An In atom (bonded to 5 O; 3.85 Å from the defect) at an O vacancy holding two H (charge +2; as one H on metal and a hydroxyl; the missing O was bonded to 3 In and 1 Zn; nearest metals In at 1.9 Å, In at 2.3 Å, Zn at 2.6 Å, In at 2.8 Å and In at 3.4 Å) in amorphous In-Ga-Zn oxide (In:Ga:Zn = 10:1:1) was studied in HSE06 on r²SCAN geometries (remark: such values missed their lab check, which had only other elements; a learned potential made the glass), where its C_Q(¹¹⁵In) equals 188 MHz.
Within DD-RSH-CAM, Mg on Mo's site in 3R-MoS2 in R3m is found to have a q_max (stable charge states) of 0.00 e.
Tungsten diffusion by exchange with a vacancy in cubic Al3Sc (scandium trialuminide) in Pm-3m, #221 (occupying the Al lattice site, associated with a missing Al atom) was studied in RPBE on r²SCAN geometries (remark: the same calculation in r2SCAN missed its lab check), where its E_a for diffusion at constant c_v equals 2.03 eV.
An O atom (bonded to 3 Ga; 3.23 Å from the defect) at interstitial H (charge +1; as a hydroxyl; nearest metals Ga at 2.5 Å, Ga at 2.5 Å, Zn at 2.6 Å, Zn at 2.9 Å and Ga at 3.1 Å) in non-crystalline Ga-Zn oxide of metal composition Ga:Zn = 5:1 was studied in HSE06 on r²SCAN geometries (remark: such values missed their lab check; a learned potential made the glass), where its ¹⁷O QCC (C_Q) equals 4.95 MHz.
Within RPBE//r²SCAN+rVV10, the reaction RuCp2 → Ru(C5H5)* + C5H5* (dissociative adsorption) on bare Cu(111) (0.88 nm² cell) (remark: not checked against measurements) is found to have an adsorption energy prior to reaction, negative for binding of 0.45 eV, a product energy referenced to the separated reactants of 2.41 eV and a ΔE_rxn from the separated reactants to the product, at the most favourable site found of 1.83 eV.
A surface Ta atom (bonded to 5 N, and to F of the adsorbate; 0.5 Å below the adsorbate-free surface's top heavy atom; one of 2 alike) beside reacted XeF2 (split into Xe (on Ta) and 2 × F (on Ta)) on distorted, bare (100) slab of cubic TaN (adsorption density 0.65 nm⁻²) was studied in r²SCAN ΔSCF on r²SCAN+rVV10 geometries (remark: its lab check passed, but had no case like this; the thin slab distorts; the surface is metastable, as it has a lower form; the slab is probably too thin, so it may be 0.4 eV off; its calibration, in a metal, may not carry over; other products may be lower), where its Ta 4f7/2 binding energy (referenced to the Fermi level, calibrated to one measured line) equals 24.33 eV.
the nitrogen-on-oxygen substitutional defect in amorphous indium-gallium-zinc oxide (In:Ga:Zn molar ratio of 3:1:1) (on a threefold-coordinated O site with In neighbors at 2.06, 2.06 and 2.17 Å in the pristine host) was studied in DFT-HSE06 (remark: a learned potential made the glass; not checked against measurements, and a related check on crystals missed; a single hole may be bound too weakly; one site in one model), where its U_eff equals 0.10 eV.
Within ωB97M-V/SMD//B3LYP-D4, the aqueous cleavage of the Si-Si bond of SiH(SiH3)2-SiH3 (a cluster model of silicon) by HF with H3O⁺ (3 further explicit waters, etchant at 1 mol/L, its parts already together, associative path) (remark: this method missed its lab check) is found to have a reactant-complex free energy at 25 °C, referenced to the free reactants of 32.0 kJ mol⁻¹, a free energy of activation from the separated reactants to the first transition state at 25 °C (Si–F bond formation with 4 hydrogen transfers) of 138.9 kJ mol⁻¹, a free energy of the adduct intermediate relative to the isolated reactants at 25 °C of 135.7 kJ mol⁻¹, a free energy of the second transition state (Si–Si bond breaking with hydrogen transfer) with respect to the isolated reactants at 25 °C of 145.8 kJ mol⁻¹ and a free energy of the product complex with respect to the isolated reactants at 25 °C of -33.7 kJ mol⁻¹.
Within r²SCAN+rVV10, wurtzite AlN with 8.33% Zn and 8.33% Si on the cation sublattice ((0001) film, +2% epitaxial strain, one Al40Zn4Si4N48 SQS supercell) (remark: not checked against measurements) is found to have a low-frequency dielectric constant for E ⊥ c, clamped cell of 8.55 and a clamped static relative permittivity along the c axis of 9.94.
Within DFT-r2SCAN, an O atom (bonded to 2 In and 1 Ga; 3.15 Å from the defect) at an O vacancy (charge 0; the missing O was bonded to 1 In and 2 Ga; nearest metals Ga at 1.5 Å, Ga at 1.7 Å, In at 2.4 Å, In at 3.2 Å and Ga at 3.6 Å) in amorphous InGaZnO4 cooled from the melt at 3 K/ps (remark: such values missed their lab check; a learned potential made the glass) is found to have a ¹⁷O QCC (C_Q) of 5.47 MHz and a quadrupolar asymmetry parameter η_Q of 0.39.
gaseous Ni(PH3) (name: (phosphine)nickel) was studied in binary-encounter-Bethe (BEB) theory on Hartree-Fock orbitals with an ωB97M-V threshold (remark: not checked against measurements; its ionization threshold is unsure; Hartree-Fock's electronic state may differ from DFT's), where its total electron-impact ionization cross section Q_ion(50 eV) equals 8.24 Å², its total electron-impact ionization cross section Q_ion(70 eV) equals 8.82 Å², its total electron-impact ionization cross section Q_ion(100 eV) equals 8.84 Å², its total electron-impact ionization cross section Q_ion(200 eV) equals 7.65 Å², its total electron-impact ionization cross section Q_ion(500 eV) equals 5.02 Å² and its total electron-impact ionization cross section Q_ion(1000 eV) equals 3.22 Å².
Tetraisopropoxohafnium adsorbed on a full inhibitor layer of acetic acid (bound by AcOH + NH2* → C2H3O2* + NH3; 4.3 per nm²), less one molecule per cell, on amorphous Si3N4 with 4.3×10¹⁴ cm⁻² NH2 and 4.3×10¹⁴ cm⁻² NH (in-plane cell area 1.16 nm²) was studied in HSE06-D3(BJ)//r²SCAN+rVV10 (remark: not checked against measurements; crowded by its periodic images; one patch of a glass that a learned potential made; the slab has a lower form), where its adsorption energy for molecular (undissociated) adsorption, negative if favorable equals -1.29 eV.
Within r²SCAN molecular dynamics, one impact of a neutral 35 eV Ar atom on bare W(110) (incident along the normal, on a line that passes 0.87 Å from W at the top and 0.84 Å from W 2.1 Å below the top, slab at 0 K) (remark: not checked against measurements; one trajectory, not a mean) is found to have an E_kin(reflected Ar) of 20.56 eV, an E_f/E_i of the scattered Ar of 58.7 %, a final polar angle of the scattered Ar atom relative to the surface normal of 35 deg and a scattering angle θ of reflected argon (from the direction of incidence) of 145 deg.
solid Hf(acac)3(OiPr) (molecular crystal, space group Pna21, 4 formula units per primitive cell, hypothetical packing copied from the Zr analogue) was studied in rev-vdW-DF2 (remark: this method missed its lab check on differences between like compounds; this functional's sublimation energies depend on the pseudopotentials), where its magnitude of the static lattice energy (vibrations neglected) equals 149.9 kJ mol⁻¹, its estimated sublimation enthalpy ΔH_sub at 298 K (static ΔE_sub − 2RT) equals 145.0 kJ mol⁻¹, its static sublimation energy without molecular relaxation equals 165.0 kJ mol⁻¹ and its molecular relaxation energy (gas-phase minimum minus isolated molecule at its crystal geometry) equals -15.1 kJ mol⁻¹.
Within PBE0-D3(BJ), the gas-phase reaction La(Me-amd)3 → La(Me-amd)2 + Me-amd (Me-amd: N,N'-dimethylacetamidinato) (remark: not checked against measurements) is found to have a bond strength as the dissociation enthalpy at T = 298 K of 430.1 kJ mol⁻¹ and a reaction entropy at a temperature of 298 K and a pressure of 1 bar of 170 J/(mol K).
an O vacancy with added Cl near the interface of amorphous Al2O3 on amorphous InGa3Zn2O8 (0.7 Å into the amorphous Al2O3 from interface 1) was studied in DFT-HSE06 (remark: one site in one model; not checked against measurements), where its Cl binding energy at fixed charge state q = +1 (free-atom reference, positive = bound) equals 4.18 eV.
Within r²SCAN+rVV10//rev-vdW-DF2, the reaction Ru(C6H6)(chd)* + O* → Ru(C6H6)* + cyclo[CH(O)CH2CH2CHCHCH]* on Ru(10-15) (chd: 1,3-cyclohexadiene) (remark: the same calculation in rev-vdW-DF2 missed its lab check; only an estimate, as no saddle converged) is found to have an activation energy relative to the separately adsorbed reactants of 2.18 eV.
A vacancy on the hafnium sublattice (V(Hf)) in hafnon (hafnium orthosilicate) (charge -1, spin 1/2, about C1 symmetry, nucleus: O with 1 Si at 1.63 Å and 2 Hf at 2.11 to 2.33 Å, 2.74 Å from the atom with the most spin) was studied in DFT-HSE06 (remark: this charge is never the stable one), where its Fermi contact hyperfine coupling a_iso of ¹⁷O equals -6.63 MHz, its anisotropic ¹⁷O hyperfine coupling constant b (A∥ = a + 2b) equals -5.85 MHz, its ¹⁷O nuclear quadrupole coupling e²Qq/h equals 2.92 MHz, its electric field gradient asymmetry parameter equals 0.89, its ∫(ρ↑ − ρ↓) dV over the atom's Voronoi cell equals 0.031 electrons and its net s-electron spin within the atom's projector augmented-wave sphere equals 0.001 electrons.
the aqueous equilibrium [Cu(NH3)2]⁺ + NH3 ⇌ [Cu(NH3)3]⁺ was studied in LC-ωPBE-D3(BJ)/SMD//B3LYP-D4 with no outer waters (remark: the same calculation in ωB97M-V/SMD missed its lab check; the method's mean absolute error on like measurements is 8.8 log units), where its log10 of the complex formation constant at 25 °C equals 0.6.
Within RPBE//r²SCAN+rVV10, the reaction H2O(g) → OH* + H* (dissociative adsorption) at two bonded surface atoms (bare Si and bare Si) on otherwise hydrogen-terminated Si(110) surface (in-plane supercell area 1.25 nm²) (remark: not checked against measurements) is found to have an adsorption energy prior to reaction, negative for binding of -0.42 eV and a product energy referenced to the separated reactants of -2.25 eV.
Within r²SCAN+rVV10, polar orthorhombic (Pca21) HfO2 with Al on 12.5% of the cation sites and Nb on 12.5% of the cation sites (stress-free, one quasi-random Hf24Al4Nb4O64 cell, single domain, axis 1 the long one and 3 along the polarization as counted from fluorite) (remark: not checked against measurements) is found to have an e33 of -2.09 C m⁻², an e31 of -3.73 C m⁻², an e32 of -2.04 C m⁻², an e15 of -0.70 C m⁻² and an e24 of 0.43 C m⁻².
The reaction O-H* + Ru(EtCp)2 → O-Ru(EtCp)* + EtCpH (Ru(EtCp)2 = bis(ethylcyclopentadienyl)ruthenium) at a full inhibitor layer of butanoic acid (bound by nPrCOOH + OH* → C4H7O2* + H2O; 0.7 per nm²) on methyl-functionalized amorphous SiO2 (model of SiOCH) with 2.8 Si-CH3/nm² and 1.4 OH/nm² (10 Pa gas pressure, 1.45 nm² cell) was studied in transition-state theory on HSE06-D3(BJ)//r²SCAN+rVV10 (remark: not checked against measurements; one patch of a glass that a learned potential made; the slab may have a lower form; with estimated vibrations), where its Arrhenius activation energy referenced to the adsorbed state at 250 °C equals 2.51 eV, its common logarithm of the forward reaction rate coefficient (per second, from the adsorbed state) at 250 °C equals -11.0, its log10(k_rev/s⁻¹) at 250 °C equals 8.4, its E_A (Arrhenius) for volatile product desorption at 250 °C equals 1.20 eV, its log10 of the rate coefficient for desorption of the gaseous product in s⁻¹ at 250 °C equals 7.6 and its log10 of the reactive uptake coefficient at 250 °C equals -23.7.
A Ga atom (bonded to 4 O at 1.79 to 1.98 Å) in amorphous In-Ga-Zn oxide (In:Ga:Zn = 2:3:1) (defect-free, quenched sample 1) was studied in LAK on r²SCAN geometries (remark: such values missed their lab check; a learned potential made the glass), where its NQCC C_Q for Ga-71 equals -31.2 MHz.
Within ωB97X-D3(BJ), the gas-phase oxidative addition Ru(dmbd)(CO)2 + CH4 → RuH(dmbd)(CH3)(CO)2 (dmbd: 2,3-dimethylbutadiene) (remark: a species has a lower, rearranged form; the path may end in a higher isomer of the product) is found to have a S(products) − S(reactants) at 298 K and 1 bar of -153.6 J/(mol K) and a zero-point vibrational energy contribution to the heat of reaction of 2.0 kJ mol⁻¹.